Relaxed structures from a DFT study of SiH3SiHSiH3 adsorbed on Si-terminated NbSi2(10-12) precovered with 7.8 CH3O per nm²

They can include metastable forms and reference structures, such as a clean host or a free molecule. Learned potentials proposed many of the starting structures, and made any amorphous part.

A slab (C12H43Nb27O12Si63), relaxed in rev-vdW-DF2 with the first 45 atoms held:
157
Lattice="14.3393 0 0 -4.658 10.7008 0 0 0 25" pbc="T T F"
Si 10.837 1.617 6
Si 6.56 2.243 6.037
Si -0.275 5.184 6
Si 9.787 5.81 6.037
Si 2.952 8.751 6
Si -1.325 9.377 6.037
Si 13.782 0.504 6.487
Si 2.67 4.071 6.487
Si 5.897 7.638 6.487
Nb 8.364 0.541 6.881
Si 4.105 1.081 6.863
Nb 11.592 4.108 6.881
Si 7.332 4.648 6.863
Nb 0.479 7.674 6.881
Si 10.559 8.215 6.863
Nb 0.284 2.986 7.313
Nb 3.511 6.553 7.313
Nb 6.738 10.12 7.313
Nb 1.702 0.082 7.744
Nb 4.929 3.648 7.744
Nb 8.156 7.215 7.744
Si 9.119 3.031 7.763
Si -1.993 6.598 7.763
Si 1.234 10.165 7.763
Si 12.238 1.901 8.138
Si 1.126 5.468 8.138
Si 4.353 9.035 8.138
Si 6.803 2.023 8.588
Si 2.526 2.649 8.626
Si 10.03 5.59 8.588
Si 5.753 6.216 8.626
Si -1.082 9.157 8.588
Si 8.981 9.783 8.626
Si 9.748 0.911 9.076
Si -1.364 4.478 9.076
Si 1.863 8.045 9.076
Nb 4.331 0.947 9.47
Si 0.071 1.487 9.451
Nb 7.558 4.514 9.47
Si 3.298 5.054 9.451
Nb 10.785 8.081 9.47
Si 6.525 8.621 9.451
Nb 10.589 3.393 9.901
Nb -0.523 6.96 9.901
Nb 2.704 10.526 9.901
Nb 12.01 0.5 10.329
Si 5.081 3.438 10.318
Nb 0.892 4.03 10.302
Si 8.328 7.015 10.334
Si -2.796 10.57 10.335
Nb 4.129 7.616 10.373
Si 8.165 2.311 10.707
Si 11.418 5.859 10.725
Si 0.311 9.422 10.736
Si 6.13 6.013 10.975
Si 2.741 2.382 11.204
Si 12.816 3.079 11.225
Si 9.153 9.52 11.162
Si 4.963 10.25 11.222
Si 1.737 6.645 11.278
Si -2.19 8.491 11.644
Si 8.931 4.906 11.718
Si 5.619 1.399 11.771
Nb 0.291 1.363 11.951
Nb 3.453 4.876 11.998
Si -0.657 5.38 12.036
Si 10.32 1.92 12.102
Nb 6.715 8.505 12.066
Si 2.536 9.036 12.11
Nb 6.523 3.862 12.462
Nb 9.757 7.36 12.534
Nb 3.266 0.171 12.596
Si 12.261 0.839 12.933
Nb 7.935 0.889 12.864
Si 0.975 3.896 12.926
Nb 11.197 4.391 12.901
Nb 0.077 7.965 12.916
Si 5.121 6.52 13.001
Si -3.793 9.852 13.156
Si -2.196 6.723 13.322
Si 4.195 2.887 13.357
Si 8.783 3.245 13.533
Si 4.53 9.068 13.479
Si 0.948 10.312 13.464
Si 7.476 6.273 13.553
O 7.252 10.028 13.744
Si -0.638 2.374 14.136
O 3.19 1.802 14.242
Si 2.353 5.438 14.168
O 5.53 3.148 14.444
H 9.35 7.06 14.364
O 4.455 10.555 14.435
O 6.485 0.504 14.645
O 12.579 3.615 14.63
O 1.362 6.807 14.567
O 9.754 4.132 14.697
Si -1.619 9.21 14.658
O 4.087 8 14.777
H -0.335 8.281 14.773
Si 10.69 7.871 15.029
C 7.836 9.727 15.016
H 8.877 10.081 15.04
H 10.647 1.073 15.125
H 7.822 8.642 15.147
H -0.46 5.158 15.198
O 7.131 6.397 15.227
C 9.755 0.539 15.499
O -0.008 1.885 15.611
C -1.3 4.576 15.612
C 3.196 1.654 15.662
C 5.715 3.764 15.714
H 5.291 4.778 15.73
O 2.785 4.882 15.695
H 1.687 8.509 15.698
H -2.128 5.253 15.844
H 7.277 10.212 15.826
H 9.053 1.278 15.902
H 6.8 3.827 15.883
C 1.493 7.444 15.857
C 6.653 0.345 16.049
H 4.036 1.02 15.977
H 2.241 1.2 15.951
H 11.018 6.719 15.964
H 5.745 8.287 16.037
H 3.289 2.64 16.124
C 9.948 3.798 16.076
C 4.687 7.988 16.068
H 10.017 8.755 16.056
H 10.715 3.019 16.186
H 8.912 6.318 16.323
H 2.795 10.325 16.271
H 5.379 10.545 16.304
C 7.821 6.361 16.449
H 2.325 7.007 16.416
H 0.555 7.318 16.421
H 6.914 1.325 16.476
H 5.255 3.155 16.507
H 8.998 3.449 16.51
H 1.343 3.607 16.496
H -0.98 4.059 16.526
H 4.639 6.961 16.465
H 1.063 10.692 16.506
H 10.271 4.702 16.609
C -0.675 1.597 16.83
H 12.575 1.771 16.765
C 1.935 4.491 16.774
H 4.135 8.657 16.752
H 7.503 5.484 17.044
H 7.583 7.267 17.039
Si -1.555 9.325 17.036
H 13.839 0.544 17.104
H 1.249 5.295 17.082
H -0.267 2.233 17.635
H 2.578 4.242 17.635
H -1.73 7.944 17.603
H -2.666 10.172 17.577
H -0.298 9.846 17.676

A slab (C12H43Nb27O12Si63), relaxed in rev-vdW-DF2 with the first 45 atoms held:
157
Lattice="14.3393 0 0 -4.658 10.7008 0 0 0 25" pbc="T T F"
Si 10.837 1.617 6
Si 6.56 2.243 6.037
Si -0.275 5.184 6
Si 9.787 5.81 6.037
Si 2.952 8.751 6
Si -1.325 9.377 6.037
Si 13.782 0.504 6.487
Si 2.67 4.071 6.487
Si 5.897 7.638 6.487
Nb 8.364 0.541 6.881
Si 4.105 1.081 6.863
Nb 11.592 4.108 6.881
Si 7.332 4.648 6.863
Nb 0.479 7.674 6.881
Si 10.559 8.215 6.863
Nb 0.284 2.986 7.313
Nb 3.511 6.553 7.313
Nb 6.738 10.12 7.313
Nb 1.702 0.082 7.744
Nb 4.929 3.648 7.744
Nb 8.156 7.215 7.744
Si 9.119 3.031 7.763
Si -1.993 6.598 7.763
Si 1.234 10.165 7.763
Si 12.238 1.901 8.138
Si 1.126 5.468 8.138
Si 4.353 9.035 8.138
Si 6.803 2.023 8.588
Si 2.526 2.649 8.626
Si 10.03 5.59 8.588
Si 5.753 6.216 8.626
Si -1.082 9.157 8.588
Si 8.981 9.783 8.626
Si 9.748 0.911 9.076
Si -1.364 4.478 9.076
Si 1.863 8.045 9.076
Nb 4.331 0.947 9.47
Si 0.071 1.487 9.451
Nb 7.558 4.514 9.47
Si 3.298 5.054 9.451
Nb 10.785 8.081 9.47
Si 6.525 8.621 9.451
Nb 10.589 3.393 9.901
Nb -0.523 6.96 9.901
Nb 2.704 10.526 9.901
Si 5.086 3.43 10.322
Nb 0.889 4.037 10.26
Si 8.301 7.033 10.346
Nb 4.106 7.622 10.316
Nb 12.012 0.518 10.373
Si -2.805 10.564 10.352
Si 8.161 2.297 10.681
Si 11.436 5.852 10.738
Si 0.343 9.394 10.739
Si 12.862 3.099 11.11
Si 2.765 2.398 11.219
Si 5.974 5.961 11.215
Si 9.11 9.541 11.233
Si 1.732 6.64 11.252
Si 4.961 10.196 11.261
Si 8.935 4.909 11.746
Si -2.175 8.466 11.663
Si 5.641 1.353 11.758
Nb 0.334 1.415 11.969
Si 10.297 1.878 11.993
Nb 3.483 4.916 12.03
Si -0.599 5.375 12.032
Nb 6.689 8.449 12.022
Si 2.605 9.013 12.082
Nb 6.583 3.732 12.405
Nb 9.797 7.362 12.525
Nb 3.295 0.158 12.588
Nb 7.977 0.836 12.842
Si 1.19 3.86 12.807
Nb 11.265 4.292 12.894
Si 4.544 7.318 12.938
Nb 0.054 7.921 12.941
Si 12.394 1.507 13.077
Si -3.789 9.867 13.165
Si 7.426 6.3 13.297
Si 4.256 2.89 13.387
Si -2.192 6.657 13.396
Si 1.026 10.245 13.408
Si 8.847 3.172 13.476
Si -0.822 3.489 13.984
Si 6.261 9.768 14.23
O 3.381 1.702 14.293
Si 2.67 5.804 14.272
H 9.321 7.053 14.337
O 9.486 0.087 14.444
O 5.609 3.101 14.466
O 12.022 0.525 14.599
O 1.123 6.57 14.551
O 3.659 7.265 14.637
O 6.611 0.255 14.667
O 9.92 3.824 14.664
Si -1.617 9.171 14.659
H -0.03 8.591 14.755
O 7.29 5.67 14.859
Si 10.624 7.892 15.03
H 3.525 9.267 15.125
H -0.39 0.929 15.273
H 1.676 1.155 15.312
C 2.503 1.867 15.418
H 2.109 2.888 15.46
H -0.685 6.278 15.525
C 13.06 0.386 15.605
H 8.623 1.564 15.593
O -0.364 3.35 15.61
C 3.3 8.305 15.582
C 9.351 0.752 15.71
H 5.301 4.719 15.726
O 2.856 4.954 15.707
O 6.323 9.046 15.73
H 8.648 10.027 15.728
C 5.577 3.662 15.771
C 0.385 6.345 15.768
H 2.223 8.24 15.778
C 6.155 0.536 15.989
H 5.095 0.814 15.971
H 10.311 1.189 16.017
H 11.025 6.75 15.956
H 9.861 8.717 16.039
C 9.706 4.079 16.053
C 7.253 6.353 16.1
H 7.992 7.169 16.132
H 6.582 3.576 16.212
H 0.706 5.407 16.227
H 3.057 1.649 16.348
H 8.654 3.884 16.304
H 9.946 5.128 16.271
H 6.255 6.778 16.279
H 6.74 1.361 16.412
H 4.854 3.116 16.397
H 8.988 0.054 16.48
H -1.836 4.558 16.494
H 0.528 7.19 16.465
H 3.874 8.16 16.506
H 12.693 0.805 16.552
H 10.353 3.419 16.649
H 1.623 10.341 16.62
C -1.213 3.671 16.701
H 12.457 2.828 16.947
H 7.485 5.633 16.902
C 3.173 5.407 17.011
H 4.163 5.894 17.041
Si -1.618 9.482 17.015
C 6.458 9.266 17.116
H 2.427 6.117 17.405
H -2.846 10.236 17.424
H 6.394 10.327 17.4
H 7.43 8.877 17.467
H -0.583 3.875 17.581
H 3.2 4.53 17.678
H -1.703 8.13 17.667
H 5.66 8.723 17.654
H -0.466 10.17 17.691

A slab (C12H43Nb27O12Si63), relaxed in rev-vdW-DF2 with the first 45 atoms held:
157
Lattice="14.3393 0 0 -4.658 10.7008 0 0 0 25" pbc="T T F"
Si 10.837 1.617 6
Si 6.56 2.243 6.037
Si -0.275 5.184 6
Si 9.787 5.81 6.037
Si 2.952 8.751 6
Si -1.325 9.377 6.037
Si 13.782 0.504 6.487
Si 2.67 4.071 6.487
Si 5.897 7.638 6.487
Nb 8.364 0.541 6.881
Si 4.105 1.081 6.863
Nb 11.592 4.108 6.881
Si 7.332 4.648 6.863
Nb 0.479 7.674 6.881
Si 10.559 8.215 6.863
Nb 0.284 2.986 7.313
Nb 3.511 6.553 7.313
Nb 6.738 10.12 7.313
Nb 1.702 0.082 7.744
Nb 4.929 3.648 7.744
Nb 8.156 7.215 7.744
Si 9.119 3.031 7.763
Si -1.993 6.598 7.763
Si 1.234 10.165 7.763
Si 12.238 1.901 8.138
Si 1.126 5.468 8.138
Si 4.353 9.035 8.138
Si 6.803 2.023 8.588
Si 2.526 2.649 8.626
Si 10.03 5.59 8.588
Si 5.753 6.216 8.626
Si -1.082 9.157 8.588
Si 8.981 9.783 8.626
Si 9.748 0.911 9.076
Si -1.364 4.478 9.076
Si 1.863 8.045 9.076
Nb 4.331 0.947 9.47
Si 0.071 1.487 9.451
Nb 7.558 4.514 9.47
Si 3.298 5.054 9.451
Nb 10.785 8.081 9.47
Si 6.525 8.621 9.451
Nb 10.589 3.393 9.901
Nb -0.523 6.96 9.901
Nb 2.704 10.526 9.901
Nb 12.013 0.5 10.316
Si 5.095 3.43 10.317
Nb 0.901 4.026 10.298
Si 8.293 7.001 10.34
Nb 4.133 7.636 10.317
Si -2.781 10.577 10.338
Si 8.172 2.295 10.694
Si 11.412 5.853 10.723
Si 0.336 9.411 10.74
Si 9.175 9.537 11.144
Si 2.761 2.389 11.222
Si 12.832 3.092 11.206
Si 1.717 6.614 11.226
Si 5.957 6.026 11.302
Si 4.937 10.195 11.276
Si -2.168 8.486 11.634
Si 5.638 1.356 11.768
Si 8.928 4.905 11.756
Nb 0.3 1.374 11.961
Nb 3.485 4.893 11.988
Si -0.663 5.383 12.019
Nb 6.785 8.559 12.011
Si 10.311 1.896 12.072
Si 2.551 9.046 12.094
Nb 6.566 3.756 12.41
Nb 9.791 7.371 12.505
Nb 3.282 0.162 12.609
Nb 7.946 0.842 12.868
Si 12.285 0.929 12.901
Si 1.012 3.958 12.907
Nb 11.223 4.366 12.904
Si 4.089 7.298 12.893
Nb 0.093 7.942 12.909
Si -3.763 9.846 13.132
Si 7.443 6.375 13.293
Si -2.198 6.723 13.325
Si 4.247 2.925 13.384
Si 8.818 3.19 13.526
Si 0.981 10.279 13.479
O 7.268 10.188 13.854
Si -0.507 2.47 14.149
Si 5.204 8.929 14.057
O 3.262 1.797 14.241
Si 2.442 5.425 14.167
H 9.292 7.115 14.321
O 5.564 3.214 14.465
O 4.471 10.449 14.49
O 12.642 3.647 14.643
O 1.42 6.781 14.575
O 6.49 0.458 14.691
O 9.792 4.066 14.693
Si -1.602 9.164 14.663
H -0.305 8.239 14.786
O 7.027 5.927 14.865
Si 10.671 7.836 15.017
H 9.02 10.393 14.973
H 10.54 1.136 15.135
C 8.005 9.983 15.075
H -0.443 5.238 15.197
H 2.359 8.503 15.246
H 8.062 8.911 15.253
C 9.684 0.568 15.532
O 0.109 2.001 15.632
C -1.267 4.636 15.614
O 5.74 8.495 15.581
C 3.199 1.639 15.661
O 2.871 4.884 15.696
C 1.858 7.619 15.663
C 5.768 3.607 15.816
H -2.116 5.291 15.834
H 2.252 1.141 15.896
H 8.91 1.271 15.852
H 7.483 10.468 15.912
H 4.048 1.036 16.015
H 6.853 3.646 15.991
H 5.334 4.599 16.002
H 10.928 6.679 15.964
H 10.036 8.766 16.025
C 6.623 0.242 16.093
H 3.219 2.626 16.134
C 9.987 3.758 16.078
H 8.734 5.962 16.058
C 7.676 6.253 16.079
H 10.763 2.988 16.202
H 2.561 7.078 16.303
H 7.612 7.329 16.298
H 0.984 7.929 16.254
H 2.793 10.254 16.314
H 5.347 10.649 16.383
H 5.317 2.872 16.498
H 9.041 3.409 16.519
H -0.938 4.142 16.538
H 4.684 6.942 16.473
H 1.039 10.521 16.501
H 6.824 1.209 16.579
H 10.303 4.673 16.597
H 1.424 3.746 16.662
C 5.034 7.968 16.682
H 12.722 1.909 16.831
C 2.005 4.668 16.81
C -0.528 1.74 16.872
H 7.175 5.709 16.898
H 1.302 5.503 16.965
H 4.166 8.593 16.959
Si -1.571 9.266 17.041
H 13.997 0.694 17.165
H 5.718 7.934 17.547
H -1.739 7.881 17.599
H -2.696 10.103 17.568
H -0.102 2.395 17.653
H 2.632 4.566 17.71
H -0.333 9.799 17.709

A slab (C12H43Nb27O12Si63), relaxed in rev-vdW-DF2 with the first 45 atoms held:
157
Lattice="14.3393 0 0 -4.658 10.7008 0 0 0 25" pbc="T T F"
Si 10.837 1.617 6
Si 6.56 2.243 6.037
Si -0.275 5.184 6
Si 9.787 5.81 6.037
Si 2.952 8.751 6
Si -1.325 9.377 6.037
Si 13.782 0.504 6.487
Si 2.67 4.071 6.487
Si 5.897 7.638 6.487
Nb 8.364 0.541 6.881
Si 4.105 1.081 6.863
Nb 11.592 4.108 6.881
Si 7.332 4.648 6.863
Nb 0.479 7.674 6.881
Si 10.559 8.215 6.863
Nb 0.284 2.986 7.313
Nb 3.511 6.553 7.313
Nb 6.738 10.12 7.313
Nb 1.702 0.082 7.744
Nb 4.929 3.648 7.744
Nb 8.156 7.215 7.744
Si 9.119 3.031 7.763
Si -1.993 6.598 7.763
Si 1.234 10.165 7.763
Si 12.238 1.901 8.138
Si 1.126 5.468 8.138
Si 4.353 9.035 8.138
Si 6.803 2.023 8.588
Si 2.526 2.649 8.626
Si 10.03 5.59 8.588
Si 5.753 6.216 8.626
Si -1.082 9.157 8.588
Si 8.981 9.783 8.626
Si 9.748 0.911 9.076
Si -1.364 4.478 9.076
Si 1.863 8.045 9.076
Nb 4.331 0.947 9.47
Si 0.071 1.487 9.451
Nb 7.558 4.514 9.47
Si 3.298 5.054 9.451
Nb 10.785 8.081 9.47
Si 6.525 8.621 9.451
Nb 10.589 3.393 9.901
Nb -0.523 6.96 9.901
Nb 2.704 10.526 9.901
Nb 12.008 0.492 10.297
Si 5.095 3.427 10.338
Si 8.323 7.001 10.33
Nb 4.134 7.607 10.302
Si -2.784 10.548 10.337
Nb 0.911 4.112 10.42
Si 8.209 2.288 10.699
Si 11.4 5.875 10.714
Si 0.313 9.423 10.722
Si 2.811 2.422 11.067
Si 5.992 5.989 11.185
Si 1.747 6.707 11.17
Si 9.195 9.533 11.207
Si 4.934 10.232 11.234
Si 12.841 3.078 11.281
Si 5.71 1.343 11.729
Si 8.951 4.905 11.737
Si -2.189 8.498 11.84
Nb 0.264 1.324 11.97
Nb 3.557 4.939 11.975
Nb 6.729 8.529 11.977
Si 10.394 1.904 12.093
Si -0.868 5.47 12.056
Si 2.463 9.078 12.167
Nb 6.564 3.789 12.425
Nb 9.814 7.325 12.441
Nb 3.33 0.278 12.483
Si 12.059 0.357 12.897
Nb 7.956 0.843 12.889
Nb 11.187 4.414 12.893
Si 4.327 7.825 12.85
Nb 0.117 7.958 12.901
Si 1.76 3.125 13.145
Si 7.461 6.375 13.127
Si 1.213 5.414 13.153
Si -3.704 9.967 13.31
Si 4.217 2.737 13.46
Si 8.849 3.164 13.488
O 4.087 6.319 13.647
Si 0.899 10.31 13.585
Si -2.215 6.783 13.726
Si 13.439 1.869 14.116
Si 5.763 9.279 14.159
O 6.721 5.317 14.271
O 9.896 8.742 14.283
O -2.451 10.519 14.373
O 12.522 3.298 14.524
O 4.733 10.603 14.567
O 6.645 0.392 14.658
O 9.686 4.056 14.726
H 10.483 1.599 15.046
C 3.855 6.064 15.033
O 4.525 2.866 15.136
H -0.707 4.986 15.063
H 8.263 9.711 15.139
H 2.787 5.843 15.17
H 4.445 5.188 15.316
O -2.137 7.147 15.393
C 9.027 8.968 15.399
C -1.245 4.156 15.542
C 9.924 0.801 15.553
O -0.391 1.346 15.628
H 4.12 6.945 15.625
Si 0.788 7.936 15.626
H 8.53 8.024 15.649
C 6.923 5.329 15.689
O 6.046 8.611 15.67
H 2.568 2.566 15.841
H 2.229 8.411 15.801
C -2.156 10.354 15.752
H 3.486 0.097 15.934
H 7.984 5.49 15.92
H 10.264 6.536 15.867
C 6.551 0.837 16.011
H -2.127 9.287 16.001
H 9.091 1.208 16.134
H 6.895 1.881 16.058
C 9.753 3.79 16.129
H 6.585 4.362 16.091
H 6.339 6.145 16.134
H 10.614 0.281 16.232
C 3.585 2.814 16.199
H -0.533 3.599 16.16
H 12.288 4.548 16.168
H 1.362 4.715 16.341
C 11.188 6.897 16.348
H 9.613 9.336 16.253
H 1.745 0.186 16.351
H 5.514 0.792 16.354
H 10.63 3.174 16.37
H 8.843 3.271 16.461
H 7.169 0.185 16.649
H 3.537 3.79 16.709
H 9.832 4.739 16.672
H 4.289 9.123 16.716
C 13.237 1.305 16.857
H 12.357 1.968 16.861
H 3.891 2.057 16.941
H -3.376 7.821 16.902
C 5.303 8.724 16.883
Si 1.09 6.019 17.023
H 12.894 0.276 17.063
H 11.543 6.157 17.086
H 5.211 7.724 17.337
H 5.838 9.371 17.599
H -0.428 1.619 17.669
Si 0.022 8.888 17.681
H -0.12 10.375 17.846
H -0.092 5.752 17.917
H 2.267 6.229 17.936
H -1.297 8.33 18.123
H 1.003 8.498 18.752

A slab (C12H43Nb27O12Si63), relaxed in rev-vdW-DF2 with the first 45 atoms held:
157
Lattice="14.3393 0 0 -4.658 10.7008 0 0 0 25" pbc="T T F"
Si 10.837 1.617 6
Si 6.56 2.243 6.037
Si -0.275 5.184 6
Si 9.787 5.81 6.037
Si 2.952 8.751 6
Si -1.325 9.377 6.037
Si 13.782 0.504 6.487
Si 2.67 4.071 6.487
Si 5.897 7.638 6.487
Nb 8.364 0.541 6.881
Si 4.105 1.081 6.863
Nb 11.592 4.108 6.881
Si 7.332 4.648 6.863
Nb 0.479 7.674 6.881
Si 10.559 8.215 6.863
Nb 0.284 2.986 7.313
Nb 3.511 6.553 7.313
Nb 6.738 10.12 7.313
Nb 1.702 0.082 7.744
Nb 4.929 3.648 7.744
Nb 8.156 7.215 7.744
Si 9.119 3.031 7.763
Si -1.993 6.598 7.763
Si 1.234 10.165 7.763
Si 12.238 1.901 8.138
Si 1.126 5.468 8.138
Si 4.353 9.035 8.138
Si 6.803 2.023 8.588
Si 2.526 2.649 8.626
Si 10.03 5.59 8.588
Si 5.753 6.216 8.626
Si -1.082 9.157 8.588
Si 8.981 9.783 8.626
Si 9.748 0.911 9.076
Si -1.364 4.478 9.076
Si 1.863 8.045 9.076
Nb 4.331 0.947 9.47
Si 0.071 1.487 9.451
Nb 7.558 4.514 9.47
Si 3.298 5.054 9.451
Nb 10.785 8.081 9.47
Si 6.525 8.621 9.451
Nb 10.589 3.393 9.901
Nb -0.523 6.96 9.901
Nb 2.704 10.526 9.901
Si 5.086 3.43 10.322
Nb 0.889 4.037 10.261
Si 8.301 7.034 10.346
Nb 4.106 7.622 10.316
Nb 12.012 0.518 10.373
Si -2.805 10.564 10.352
Si 8.161 2.297 10.681
Si 11.436 5.853 10.738
Si 0.343 9.394 10.739
Si 12.862 3.099 11.11
Si 2.765 2.399 11.219
Si 5.975 5.961 11.214
Si 9.11 9.541 11.233
Si 1.732 6.64 11.252
Si 4.961 10.196 11.261
Si 8.935 4.91 11.746
Si -2.175 8.467 11.662
Si 5.641 1.354 11.758
Nb 0.334 1.415 11.969
Si 10.298 1.878 11.993
Nb 3.483 4.916 12.03
Si -0.6 5.375 12.032
Nb 6.689 8.448 12.022
Si 2.605 9.014 12.082
Nb 6.583 3.733 12.405
Nb 9.797 7.362 12.524
Nb 3.295 0.159 12.587
Nb 7.977 0.836 12.843
Si 1.189 3.861 12.808
Nb 11.265 4.294 12.894
Si 4.546 7.314 12.938
Nb 0.053 7.922 12.942
Si 12.394 1.508 13.078
Si -3.789 9.867 13.166
Si 7.426 6.3 13.298
Si 4.255 2.889 13.387
Si -2.192 6.66 13.398
Si 1.025 10.245 13.406
Si 8.848 3.173 13.476
Si -0.823 3.491 13.986
Si 6.263 9.765 14.23
O 3.382 1.701 14.293
Si 2.668 5.805 14.272
H 9.319 7.054 14.337
O 9.488 0.087 14.445
O 5.609 3.099 14.465
O 12.025 0.523 14.599
O 1.121 6.571 14.551
O 3.657 7.266 14.635
O 6.613 0.254 14.665
O 9.918 3.829 14.664
H -0.02 8.6 14.749
Si -1.618 9.169 14.656
O 7.29 5.672 14.861
Si 10.621 7.897 15.029
H 3.54 9.268 15.127
H -0.384 0.921 15.269
H 1.679 1.151 15.316
C 2.508 1.862 15.422
H 2.115 2.884 15.471
H -0.683 6.291 15.535
C 13.059 0.395 15.611
H 8.629 1.567 15.594
O -0.366 3.356 15.613
C 3.299 8.306 15.578
C 9.354 0.754 15.71
H 5.302 4.719 15.722
O 2.855 4.954 15.706
O 6.329 9.043 15.73
C 5.578 3.662 15.769
C 0.388 6.353 15.773
H 2.218 8.254 15.76
H 8.634 10.037 15.759
C 6.16 0.537 15.989
H 5.098 0.808 15.972
H 10.317 1.188 16.017
H 11.023 6.755 15.955
H 9.855 8.721 16.037
C 9.708 4.08 16.053
C 7.255 6.352 16.103
H 7.996 7.166 16.137
H 6.582 3.577 16.211
H 0.708 5.414 16.232
H 3.065 1.638 16.349
H 8.656 3.885 16.306
H 9.95 5.128 16.274
H 6.259 6.778 16.284
H 6.741 1.368 16.406
H 4.855 3.117 16.396
H 8.991 0.056 16.481
H 12.694 0.841 16.547
H -1.836 4.571 16.49
H 0.54 7.198 16.466
H 3.86 8.151 16.509
H 10.355 3.417 16.647
H 1.636 10.346 16.623
C -1.209 3.688 16.704
H 7.487 5.63 16.904
H 12.464 2.847 16.965
C 3.177 5.407 17.009
H 4.167 5.894 17.036
Si -1.611 9.475 17.013
C 6.449 9.268 17.116
H 2.432 6.117 17.405
H -2.839 10.228 17.426
H 6.423 10.332 17.392
H 7.399 8.843 17.483
H -0.575 3.905 17.579
H 5.623 8.761 17.646
H 3.206 4.53 17.676
H -1.693 8.122 17.663
H -0.458 10.164 17.685

A slab (C12H36Nb27O12Si60), relaxed in rev-vdW-DF2 with the first 45 atoms held:
147
Lattice="14.3393 0 0 -4.658 10.7008 0 0 0 25" pbc="T T F"
Si 10.837 1.617 6
Si 6.56 2.243 6.037
Si -0.275 5.184 6
Si 9.787 5.81 6.037
Si 2.952 8.751 6
Si -1.325 9.377 6.037
Si 13.782 0.504 6.487
Si 2.67 4.071 6.487
Si 5.897 7.638 6.487
Nb 8.364 0.541 6.881
Si 4.105 1.081 6.863
Nb 11.592 4.108 6.881
Si 7.332 4.648 6.863
Nb 0.479 7.674 6.881
Si 10.559 8.215 6.863
Nb 0.284 2.986 7.313
Nb 3.511 6.553 7.313
Nb 6.738 10.12 7.313
Nb 1.702 0.082 7.744
Nb 4.929 3.648 7.744
Nb 8.156 7.215 7.744
Si 9.119 3.031 7.763
Si -1.993 6.598 7.763
Si 1.234 10.165 7.763
Si 12.238 1.901 8.138
Si 1.126 5.468 8.138
Si 4.353 9.035 8.138
Si 6.803 2.023 8.588
Si 2.526 2.649 8.626
Si 10.03 5.59 8.588
Si 5.753 6.216 8.626
Si -1.082 9.157 8.588
Si 8.981 9.783 8.626
Si 9.748 0.911 9.076
Si -1.364 4.478 9.076
Si 1.863 8.045 9.076
Nb 4.331 0.947 9.47
Si 0.071 1.487 9.451
Nb 7.558 4.514 9.47
Si 3.298 5.054 9.451
Nb 10.785 8.081 9.47
Si 6.525 8.621 9.451
Nb 10.589 3.393 9.901
Nb -0.523 6.96 9.901
Nb 2.704 10.526 9.901
Si 5.086 3.419 10.321
Nb 0.886 4.045 10.268
Si 8.306 7.023 10.309
Si -2.814 10.557 10.336
Nb 12.012 0.517 10.37
Nb 4.111 7.635 10.352
Si 8.17 2.293 10.683
Si 11.437 5.856 10.71
Si 0.353 9.414 10.714
Si 12.861 3.119 11.133
Si 2.761 2.399 11.218
Si 5.975 5.947 11.162
Si 1.733 6.638 11.271
Si 9.107 9.591 11.301
Si 4.963 10.189 11.267
Si 8.948 4.906 11.73
Si -2.169 8.463 11.687
Si 5.659 1.334 11.771
Nb 0.341 1.42 11.966
Si 10.309 1.891 12.01
Nb 3.48 4.906 12.036
Si -0.703 5.436 12.086
Nb 6.714 8.438 12.052
Si 2.558 9.021 12.062
Nb 6.585 3.739 12.401
Nb 9.794 7.353 12.371
Nb 3.334 0.182 12.477
Nb 7.981 0.842 12.848
Si 1.148 3.899 12.804
Nb 0.034 7.899 12.839
Nb 11.251 4.34 12.887
Si 4.631 7.154 12.981
Si 12.406 1.496 13.083
Si -3.681 9.789 13.136
Si 7.434 6.245 13.278
Si 4.259 2.861 13.372
Si 0.995 10.188 13.447
Si 8.844 3.187 13.487
Si -2.27 6.814 13.544
Si -0.832 3.487 13.996
O 3.457 1.58 14.257
Si 2.558 5.825 14.251
Si 6.238 9.797 14.258
O 9.491 0.148 14.465
O 5.611 3.128 14.464
O 1.058 6.697 14.553
O 3.626 7.236 14.624
O 6.577 0.265 14.682
O 12.064 0.475 14.654
O 9.982 3.786 14.655
O 7.644 5.771 14.898
H 3.617 9.248 15.1
H -0.288 0.78 15.181
H 1.806 2.356 15.298
C 2.645 1.66 15.441
H 8.802 9.811 15.423
C 13.199 0.175 15.511
H 5.319 4.918 15.486
H 2.266 0.647 15.645
H 8.581 1.596 15.621
O -0.301 3.302 15.601
H -0.738 6.608 15.572
C 3.313 8.303 15.55
C 9.336 0.808 15.734
C 5.598 3.871 15.675
O 2.705 4.938 15.672
H 2.229 8.317 15.709
C 0.336 6.546 15.796
O 6.24 9.052 15.753
H 8.187 7.526 15.884
C 6.138 0.496 16.02
H 10.287 1.269 16.038
C 9.846 4.204 16.008
H 5.045 0.388 16.084
H 6.612 3.854 16.102
H 10.124 5.265 16.089
C 7.643 6.582 16.054
H 0.568 5.573 16.244
H 6.419 1.511 16.329
H 3.26 2.004 16.288
H 8.806 4.071 16.337
H 4.886 3.421 16.384
H 6.612 6.821 16.356
H 8.997 0.095 16.5
H 12.936 0.428 16.547
H 0.594 7.368 16.488
H 3.845 8.124 16.494
H 10.512 3.597 16.638
H 12.411 2.643 16.737
C -1.121 3.397 16.748
H 1.952 10.467 16.7
H -1.584 4.396 16.837
H 8.133 6.032 16.874
C 3.077 5.38 16.965
H 4.084 5.832 16.967
C 6.394 9.318 17.126
H 2.37 6.118 17.38
H 6.455 10.391 17.363
H 7.311 8.833 17.504
H -0.492 3.219 17.635
H 3.089 4.505 17.635
H 5.536 8.898 17.683
